{"formula": "barium fluorotitanate", "sg": "Fm-3m", "xc": "r²SCAN", "Ba 5p electron count per atom (filled states)": 5.9, "centroid of the occupied Ba 5p PDOS (E_VBM = 0) [eV]": -8.15, "Ti 3d electron count per atom (filled states)": 1.7, "centroid of the occupied Ti 3d PDOS (E_VBM = 0) [eV]": -2.25, "F 2p electron count per atom (filled states)": 5.6, "centroid of the occupied F 2p PDOS (E_VBM = 0) [eV]": -1.11}
{"formula": "HfZrNi4Al2", "sg": "P-6m2", "xc": "r²SCAN", "Al 3p electron count per atom (filled states)": 2.5, "Al 3p-band center vs. EF (occupied states) [eV]": -3.01}
{"formula": "NbGa", "sg": "Cmcm", "xc": "r²SCAN", "Nb 4d electron count per atom (filled states)": 4.3, "Nb 4d-band center vs. EF (occupied states) [eV]": -2.21, "Ga 4s electron count per atom (filled states)": 0.9, "Ga 4s-band center vs. EF (occupied states) [eV]": -7.50, "Ga 4p electron count per atom (filled states)": 2.2, "Ga 4p-band center vs. EF (occupied states) [eV]": -3.42}
{"formula": "Ir4Ga8B", "sg": "I4_1/acd", "xc": "r²SCAN", "B 2p electron count per atom (filled states)": 2.3, "B 2p-band center vs. EF (occupied states) [eV]": -5.22}
{"formula": "Na3CaMgCr3Si8O24", "sg": "P2", "xc": "r2SCAN+U", "Cr 3d electron count per atom (filled states)": 4.0, "centroid of the occupied Cr 3d PDOS (E_VBM = 0) [eV]": -2.15, "Si 3p electron count per atom (filled states)": 0.9, "centroid of the occupied Si 3p PDOS (E_VBM = 0) [eV]": -5.38, "O 2p electron count per atom (filled states)": 5.2, "centroid of the occupied O 2p PDOS (E_VBM = 0) [eV]": -3.59}
{"formula": "GaAlVF6", "sg": "P312", "xc": "r2SCAN+U", "V 3d electron count per atom (filled states)": 3.4, "centroid of the occupied V 3d PDOS (E_VBM = 0) [eV]": -0.70, "F 2p electron count per atom (filled states)": 5.7, "centroid of the occupied F 2p PDOS (E_VBM = 0) [eV]": -6.39}
{"formula": "Ca2Zn3InAl4", "sg": "P-4m2", "xc": "r²SCAN", "Zn 3d electron count per atom (filled states)": 9.9, "Zn 3d-band center vs. EF (occupied states) [eV]": -7.59, "In 5s electron count per atom (filled states)": 1.1, "In 5s-band center vs. EF (occupied states) [eV]": -6.45, "In 5p electron count per atom (filled states)": 2.6, "In 5p-band center vs. EF (occupied states) [eV]": -3.45}
{"formula": "Na2CeAg2S4", "sg": "C2/m", "xc": "r²SCAN", "Ag 4d electron count per atom (filled states)": 9.8, "centroid of the occupied Ag 4d PDOS (E_VBM = 0) [eV]": -3.60, "Ce 5d electron count per atom (filled states)": 2.2, "Ce 4f electron count per atom (filled states)": 1.0, "centroid of the occupied Ce 4f PDOS (E_VBM = 0) [eV]": -1.04, "S 3p electron count per atom (filled states)": 4.8}
{"formula": "MgRh2RuO6", "sg": "R3", "xc": "r²SCAN", "Rh 4d electron count per atom (filled states)": 7.3, "centroid of the occupied Rh 4d PDOS (E_VBM = 0) [eV]": -2.87, "Ru 4d electron count per atom (filled states)": 5.9, "centroid of the occupied Ru 4d PDOS (E_VBM = 0) [eV]": -3.68, "O 2p electron count per atom (filled states)": 5.0, "centroid of the occupied O 2p PDOS (E_VBM = 0) [eV]": -4.91}
{"formula": "Ba4SbAsCl2", "sg": "P2/m", "xc": "r2SCAN+rVV10", "Ba 5p electron count per atom (filled states)": 6.0, "centroid of the occupied Ba 5p PDOS (E_VBM = 0) [eV]": -13.26, "Sb 5s electron count per atom (filled states)": 1.8, "centroid of the occupied Sb 5s PDOS (E_VBM = 0) [eV]": -7.36, "Sb 5p electron count per atom (filled states)": 5.0, "centroid of the occupied Sb 5p PDOS (E_VBM = 0) [eV]": -0.54}
{"formula": "ScMgIr2", "sg": "P4/mmm", "xc": "r²SCAN", "Sc 3d electron count per atom (filled states)": 1.9, "Sc 3d-band center vs. EF (occupied states) [eV]": -2.70, "Ir 5d electron count per atom (filled states)": 8.3, "Ir 5d-band center vs. EF (occupied states) [eV]": -2.37}
{"formula": "Ga2NpCl6", "sg": "P4_2/mnm", "xc": "r2SCAN+U", "Cl 3p electron count per atom (filled states)": 5.3, "centroid of the occupied Cl 3p PDOS (E_VBM = 0) [eV]": -2.80}
{"formula": "Cs2TiI2Br4", "sg": "I4/mmm", "xc": "r2SCAN+rVV10", "Cs 5p electron count per atom (filled states)": 6.0, "centroid of the occupied Cs 5p PDOS (E_VBM = 0) [eV]": -7.14, "Ti 3d electron count per atom (filled states)": 2.5, "centroid of the occupied Ti 3d PDOS (E_VBM = 0) [eV]": -2.62, "I 5p electron count per atom (filled states)": 5.4, "centroid of the occupied I 5p PDOS (E_VBM = 0) [eV]": -1.20}
{"formula": "Ti4WAu3", "sg": "P4/mmm", "xc": "r²SCAN", "Ti 3d electron count per atom (filled states)": 2.9, "Ti 3d-band center vs. EF (occupied states) [eV]": -1.76, "W 5d electron count per atom (filled states)": 5.2, "W 5d-band center vs. EF (occupied states) [eV]": -1.96, "Au 5d electron count per atom (filled states)": 9.6, "Au 5d-band center vs. EF (occupied states) [eV]": -5.24}
{"formula": "NaUO2Br2", "sg": "Amm2", "xc": "r2SCAN+U", "Br 4p electron count per atom (filled states)": 5.5, "centroid of the occupied Br 4p PDOS (E_VBM = 0) [eV]": -1.71}
{"formula": "MgRhIrSn", "sg": "F-43m", "xc": "r²SCAN", "Rh 4d electron count per atom (filled states)": 8.6, "Rh 4d-band center vs. EF (occupied states) [eV]": -2.94, "Ir 5d electron count per atom (filled states)": 8.4, "Ir 5d-band center vs. EF (occupied states) [eV]": -3.14, "Sn 5s electron count per atom (filled states)": 1.3, "Sn 5s-band center vs. EF (occupied states) [eV]": -9.22}
{"formula": "Pu2Cl8F", "sg": "P-1", "xc": "r2SCAN+rVV10", "F 2p electron count per atom (filled states)": 5.5, "centroid of the occupied F 2p PDOS (E_VBM = 0) [eV]": -4.14}
{"formula": "C16H6F10N2", "sg": "P-1", "xc": "r2SCAN+rVV10", "F 2p electron count per atom (filled states)": 5.2, "centroid of the occupied F 2p PDOS (E_VBM = 0) [eV]": -6.57}
{"formula": "NdNi5Sn", "sg": "P6_3/mmc", "xc": "r²SCAN", "Nd 5d electron count per atom (filled states)": 2.6, "Nd 5d-band center vs. EF (occupied states) [eV]": -2.93, "Ni 3d electron count per atom (filled states)": 8.9, "Ni 3d-band center vs. EF (occupied states) [eV]": -1.88, "Sn 5s electron count per atom (filled states)": 1.4, "Sn 5s-band center vs. EF (occupied states) [eV]": -8.29}
{"formula": "C34H18O2", "sg": "C2", "xc": "r2SCAN+rVV10", "C 2p electron count per atom (filled states)": 2.7, "centroid of the occupied C 2p PDOS (E_VBM = 0) [eV]": -4.87, "H 1s electron count per atom (filled states)": 0.7, "centroid of the occupied H 1s PDOS (E_VBM = 0) [eV]": -5.90, "O 2p electron count per atom (filled states)": 4.6, "centroid of the occupied O 2p PDOS (E_VBM = 0) [eV]": -3.79}
{"formula": "Sc3Au2Sn", "sg": "Cmmm", "xc": "r²SCAN", "Sc 3d electron count per atom (filled states)": 1.9, "Sc 3d-band center vs. EF (occupied states) [eV]": -2.33, "Au 5d electron count per atom (filled states)": 9.6, "Au 5d-band center vs. EF (occupied states) [eV]": -5.18, "Sn 5s electron count per atom (filled states)": 1.5, "Sn 5s-band center vs. EF (occupied states) [eV]": -8.06}
{"formula": "Pd14AuSn", "sg": "Amm2", "xc": "r²SCAN", "Sn 5p electron count per atom (filled states)": 2.5, "Sn 5p-band center vs. EF (occupied states) [eV]": -4.41}
{"formula": "Sc2NiPd", "sg": "Fm-3m", "xc": "r²SCAN", "Sc 3d electron count per atom (filled states)": 1.8, "Sc 3d-band center vs. EF (occupied states) [eV]": -2.31, "Ni 3d electron count per atom (filled states)": 8.9, "Ni 3d-band center vs. EF (occupied states) [eV]": -1.92, "Pd 4d electron count per atom (filled states)": 9.3, "Pd 4d-band center vs. EF (occupied states) [eV]": -3.95}
{"formula": "beta-SrCN2", "sg": "R-3m", "xc": "r²SCAN", "C 2p electron count per atom (filled states)": 1.9, "centroid of the occupied C 2p PDOS (E_VBM = 0) [eV]": -4.49, "N 2p electron count per atom (filled states)": 4.1, "centroid of the occupied N 2p PDOS (E_VBM = 0) [eV]": -2.77}